First-principles data

crystal & symmetry & system & method & result \\
\hline
Ba$_2$Ni$_2$Cu & P6$_3$mc & - & r²SCAN & net moment 0.00 μB/atom \\
Sn$_3$SbAs$_2$(01$\bar{1}$2) & P$\bar{3}$m1 & - & r2SCAN+rVV10 & work function 4.36 eV \\
TiVB$_2$ & Amm2 & - & GGA-PBEsol & volume 9.6 Å³/atom \\
ordered TlGa$_{1.5}$Al$_{1.5}$Te$_5$ & R32 & temperature: 300 & Boltzmann equation in r2SCAN & mean lattice thermal conductivity at 300 K by the Boltzmann equation in r2SCAN 0.46 W/(m K); lattice thermal conductivity in its worst direction at 300 K by the Boltzmann equation in r2SCAN 0.38 W/(m K); ratio of the best direction's lattice thermal conductivity to the worst's at 300 K by the Boltzmann equation in r2SCAN 1.62; mean width of the phonons, as a share of their frequency, in r2SCAN at 300 K 2.1 %; share of the lattice thermal conductivity that is tunnelling between modes in r2SCAN at 300 K 24 % \\
NaP3 & C2221 & - & r²SCAN & density 1.99 g/cm³; energy above competing phases 97 meV/atom; cohesive energy 3.06 eV/atom \\
zinc metagermanate ilmenite & - & temperature: 300, bands: hse06, carriers: electrons, doping: 19 & strained cells' levels (r2SCAN, without spin-orbit coupling) & electrons' deformation potential 9.6 eV \\
NaCuO & I4/mmm & temperature: 300 & Boltzmann equation in r2SCAN+U & mean lattice thermal conductivity in r2SCAN+U at 300 K 5.31 W/(m K); lattice thermal conductivity in its worst direction at 300 K by the Boltzmann equation in r2SCAN+U 5.27 W/(m K); ratio of the best direction's lattice thermal conductivity to the worst's at 300 K by the Boltzmann equation in r2SCAN+U 1.02; mean width of the phonons, as a share of their frequency, at 300 K by the Boltzmann equation in r2SCAN+U 1.66 %; share of the lattice thermal conductivity that is tunnelling between modes at 300 K by the Boltzmann equation in r2SCAN+U 4.47 % \\
LiC$_5$ & Cmmm & - & r²SCAN & volume 8.4 Å³/atom \\
ordered Na$_{0.25}$Li$_{2.75}$P & R$\bar{3}$m & - & r2SCAN+rVV10 & shear modulus 38 GPa; Young's modulus 89 GPa \\
Ge$_5$AsTe$_4$ & I4/mmm & - & r2SCAN+rVV10, with independent particles & film's extinction coefficient k at 248 nm 2.03; film's refractive index n at 248 nm 0.50 \\
mercurous tungstate & C2/c & - & r2SCANh & static permittivity 15.3 \\
Ra$_3$Sc$_2$IrO$_9$ & P$\bar{3}$m1 & - & r²SCAN & shear modulus 61 GPa; Young's modulus 156 GPa \\
Ti4Pd5Sb5 & I-4 & - & r²SCAN & bulk modulus 118 GPa \\
manganese aluminum boride MAB phase(151) & - & - & GGA-PBEsol & work function 4.66 eV \\
Tm$_5$Pb$_2$Ge$_2$ & Cmce & - & linear response in r2SCAN & electron-phonon coupling λ 0.33 \\
scandium tantalate & P2$_1$/c & - & DD-RSH-CAM with spin-orbit coupling & theoretical band gap 5.20 eV \\